ordered AlP₀.₅Sb₀.₅ (Pmc2₁), +2.4% uniaxial deformation along [001], cell otherwise fixed by MACE-MPA-0 (machine-learned potential) -> strain energy 6.135 meV per atom, σ (uniaxial, tension positive) 3.213 GPa
tin monoxide (Pmn2₁), -1% (001) biaxial strain by r2SCAN+rVV10 -> strain energy 0.648 meV per atom, mean biaxial stress (tension positive) -0.551 GPa
FrKAg₂Te₂ (P-3m1) by DFT (PBEsol) -> calculated band gap Eg 0.4 eV
ordered Sc₂Te₁.₇₅S₁.₂₅ (C2) by DFT (PBEsol) -> V/N 25 Å3/atom
Cd3Al3SbAs2Se3 (Cm) by r2SCAN meta-GGA -> CBM effective mass 0.12 mₑ
AgIn (Pmma) by SCAN -> near-Fermi-level density of states (DOS, window half-width ≈ 0.2 eV) 0.259 states/eV per atom, average vF 9.319 10⁵ m/s
lutetium monosilicide (Cmcm) by r2SCAN meta-GGA -> lowest q = 0 optical phonon frequency ν_opt (minus sign if imaginary) 111.6 1/cm
PdAu₂Sn₄ (R-3m), +3% [0001] uniaxial strain by optB88-vdW -> calculated band gap Eg 0.0 eV
ordered In₀.₄Ga₀.₆As₀.₂Sb₀.₈ (Imm2) by HSE06 hybrid DFT (remark: doubtful: it includes the strain energy of another functional's geometry) -> enthalpy of formation -0.2 eV per atom
Al4PAsSb2 (R3m), +1.2% shear strain between [1-100] and [11-20] by HSE06 hybrid DFT -> calculated band gap Eg 1.1 eV
CsMg₄PAs₂ (P4/mmm) by vdW-DF3-opt1 -> lowest q = 0 optical phonon frequency ν_opt (minus sign if imaginary) 47.36 1/cm
ordered CsNaCdTe₁.₅Se₀.₅ (C2) by DFT (PBEsol) -> V/N 34 Å3/atom
Ti₄CN₃ (Cmmm) by r2SCAN meta-GGA -> cell length a 6.033 angstrom, b lattice parameter 8.526 angstrom, unit-cell edge length c 3.010 angstrom, density 5.266 g/cm3, ⟨dNN⟩ 2.121 angstrom
NaTlFe₂S₄ (Cm) by PET-OMat-S (machine-learned potential) (remark: not the ground state) -> enthalpy of formation -0.5 eV per atom
ordered Cd₀.₅Zn₀.₅S (P-4m2), -0.8% [001] uniaxial strain by Stillinger-Weber (force field) -> strain energy 0.344 meV per atom, σ (uniaxial, tension positive) -0.620 GPa
Cs₂AuBr (R-3m) by DFT (PBEsol) -> CBM effective mass 0.41 mₑ